formula; symmetry; system; functional; remark; result
Fe14CoPt; I4/mmm, tetragonal; -; EAM (force field); without LO-TO splitting; maximum zone-center phonon frequency (no LO-TO splitting) 321 cm-1
Ag4Fe2Sn2Se7S; Pm; at 2 GPa; r2SCAN; -; "unit cell dimension a 6.819 Å; b 8.078 Å; unit-cell parameter c 7.241 Å; density 5.685 g cm⁻³; average nearest-neighbor distance 2.436 Å; minimum distance from S to its nearest neighbors 2.294 Å"